First-principles data

Ga2In3As5 (R3m, rhombohedral); PBEsol; formation energy per atom -0.2 eV/atom
Ga3AlAs4 (P-4m2); PET-MAD-S 1.6 (machine-learned potential); formation energy per atom -0.5 eV/atom
Fe3Sb (Pm-3m, cubic); PBEsol; formation energy per atom 0.1 eV/atom
BaAl2SnO6 (R32, rhombohedral); SevenNet-l3i5 (machine-learned potential); formation energy per atom -2.3 eV/atom
LiMg6InO8 (P4/mmm); r2SCAN+rVV10 (remark: doubtful: it includes the strain energy of another functional's geometry); formation energy per atom -2.8 eV/atom
Mo4S3Te5 (Cm); optB88-vdW (remark: doubtful: it includes the strain energy of another functional's geometry); formation energy per atom -0.5 eV/atom
HfZr2SiO8 (Pmmm, orthorhombic); RPBE (remark: doubtful: it includes the strain energy of another functional's geometry); formation energy per atom -3.0 eV/atom
HfMoS4 (Cm, monoclinic); PET-MAD-S 1.6 (machine-learned potential) (remark: doubtful: it includes the strain energy of another functional's geometry); formation energy per atom -1.2 eV/atom
Ti2RuIrO8 (Cmm2, orthorhombic); SevenNet-0 (machine-learned potential); formation energy per atom -1.9 eV/atom
YAl2 (Fd-3m, cubic); r2SCAN; formation energy per atom -0.6 eV/atom; vs expt.: formation enthalpy = -151 kJ/mol (298 K)
Pd2HgNiO4 (C2/m, monoclinic); revTPSS (remark: doubtful: it includes the strain energy of another functional's geometry); formation energy per atom -0.3 eV/atom
BiNbTe4 (Pmn21, orthorhombic); PBE+D3(BJ); formation energy per atom -0.2 eV/atom
MoReSe4 (P-6m2, hexagonal); SCAN (remark: doubtful: it includes the strain energy of another functional's geometry); formation energy per atom -0.3 eV/atom
NaC12 (P6/mmm, hexagonal); rev-vdW-DF2; formation energy per atom 0.0 eV/atom
Al3B3N4As2 (Amm2, orthorhombic); SevenNet-l3i5 (machine-learned potential) (remark: doubtful: it includes the strain energy of another functional's geometry); formation energy per atom -0.3 eV/atom
Pt2InAs (Pmn21, orthorhombic); PET-OMAD-S (machine-learned potential); formation energy per atom -0.4 eV/atom